Simulation summary

BaOsIrB2 (space group I-4m2) | r2SCAN, with independent particles | extinction coefficient κ of the film at a wavelength of 248 nm: 1.63 | Re(ñ) of the film at 248 nm: 2.66
CuRhO2 (space group P63/mmc) | r2SCAN with the gap of HSE06, with independent particles | extinction coefficient κ of the film at a wavelength of 248 nm: 1.53 | Re(ñ) of the film at 248 nm: 2.91
CuCoO2 delafossite | r2SCAN+U with the gap of HSE06, with independent particles | extinction coefficient κ of the film at a wavelength of 248 nm: 1.70 | Re(ñ) of the film at 248 nm: 2.88
beta-PbO | r2SCAN with the gap of HSE06, with independent particles | extinction coefficient κ of the film at a wavelength of 248 nm: 1.53 | Re(ñ) of the film at 248 nm: 2.77
Cl1 H1 P2 Pt2 S2 (space group Pc) | r2SCAN with the gap of HSE06, with independent particles | extinction coefficient κ of the film at a wavelength of 248 nm: 1.45 | Re(ñ) of the film at 248 nm: 2.82
NaBaNb2O6 (space group Fm-3m) | r2SCAN, with independent particles | extinction coefficient κ of the film at a wavelength of 248 nm: 0.95 | Re(ñ) of the film at 248 nm: 2.57
1T-LiTiS2 (space group P-3m1) | r2SCAN, with independent particles | extinction coefficient κ of the film at a wavelength of 248 nm: 1.73 | Re(ñ) of the film at 248 nm: 2.70
Bi5Sb3S12 (space group R3) | r2SCAN+rVV10 with the gap of HSE06, with independent particles | extinction coefficient κ of the film at a wavelength of 248 nm: 2.23 | Re(ñ) of the film at 248 nm: 2.15
O2 Sb1 Tl1 (space group Pbcm) | r2SCAN with the gap of HSE06, with independent particles | extinction coefficient κ of the film at a wavelength of 248 nm: 1.67 | Re(ñ) of the film at 248 nm: 2.69
SrAg2SiSe4 (space group Ama2) | r2SCAN with the gap of HSE06, with independent particles | extinction coefficient κ of the film at a wavelength of 248 nm: 1.57 | Re(ñ) of the film at 248 nm: 2.81
Ba1 In1 K1 O6 W1 (space group F-43m) | r2SCAN with the gap of HSE06, with independent particles | extinction coefficient κ of the film at a wavelength of 248 nm: 0.15 | Re(ñ) of the film at 248 nm: 2.90
Bi2 O7 Ti2 (space group I-42d) | r2SCAN with the gap of HSE06, with independent particles | extinction coefficient κ of the film at a wavelength of 248 nm: 1.64 | Re(ñ) of the film at 248 nm: 3.07
In3 Na1 Rb2 Te6 (space group Ibam) | r2SCAN+rVV10 with the gap of HSE06, with independent particles | extinction coefficient κ of the film at a wavelength of 248 nm: 1.59 | Re(ñ) of the film at 248 nm: 2.81
N5 Ti1 V1 Zn3 (space group P21) | r2SCAN with the gap of HSE06, with independent particles | extinction coefficient κ of the film at a wavelength of 248 nm: 1.43 | Re(ñ) of the film at 248 nm: 3.07
Br2 Ge1 (space group R-3m) | r2SCAN+D4 with the gap of HSE06, with independent particles | extinction coefficient κ of the film at a wavelength of 248 nm: 1.76 | Re(ñ) of the film at 248 nm: 3.25
Mo1 O3 (space group R-3c) | r2SCAN with the gap of HSE06, with independent particles | extinction coefficient κ of the film at a wavelength of 248 nm: 2.41 | Re(ñ) of the film at 248 nm: 2.12
N4 Si2 W1 (space group P63/mmc) | r2SCAN with the gap of HSE06, with independent particles | extinction coefficient κ of the film at a wavelength of 248 nm: 1.06 | Re(ñ) of the film at 248 nm: 2.80
Bi4 O11 Pb1 Ta2 Te1 (space group Pmc21) | r2SCAN with the gap of HSE06, with independent particles | extinction coefficient κ of the film at a wavelength of 248 nm: 1.44 | Re(ñ) of the film at 248 nm: 2.78
In2 Na1 Rb1 Te4 (space group P4/mcc) | r2SCAN+rVV10 with the gap of HSE06, with independent particles | extinction coefficient κ of the film at a wavelength of 248 nm: 1.70 | Re(ñ) of the film at 248 nm: 2.79
Ca2LaBiTe2 (space group P-3m1) | r2SCAN with the gap of HSE06, with independent particles | extinction coefficient κ of the film at a wavelength of 248 nm: 1.95 | Re(ñ) of the film at 248 nm: 2.52
Bi3 La1 Nb2 O11 Pb1 Te1 (space group P21) | r2SCAN with the gap of HSE06, with independent particles | extinction coefficient κ of the film at a wavelength of 248 nm: 1.61 | Re(ñ) of the film at 248 nm: 2.80
AgBi8Cu7O8S8 (space group P-4m2) | r2SCAN+rVV10 with the gap of HSE06, with independent particles | extinction coefficient κ of the film at a wavelength of 248 nm: 1.58 | Re(ñ) of the film at 248 nm: 2.83
Hf2Al4C5 (space group R-3m) | r2SCAN+D4, with independent particles | extinction coefficient κ of the film at a wavelength of 248 nm: 1.38 | Re(ñ) of the film at 248 nm: 3.07
Li1 S2 Sc1 (space group R-3m) | r2SCAN with the gap of HSE06, with independent particles | extinction coefficient κ of the film at a wavelength of 248 nm: 0.77 | Re(ñ) of the film at 248 nm: 2.43